Computed values

compound & case & functional & remark & infrared band strength per cell for out-of-plane polarisation [km/mol] \\
\hline
Si(111):H with one H on every atop site & band of the rock of CH2 bonded to C and N (mixed with the rock of CH3 bonded to C; 3 modes per cell) at the reacting site after the step Si-H* + Hf(NEtMe)4 → Si-Hf(NEtMe)3* + HNEtMe, computational cell 1.2 nm² in area & rev-vdW-DF2 & not checked against measurements; the product may have lower forms & 0.2 \\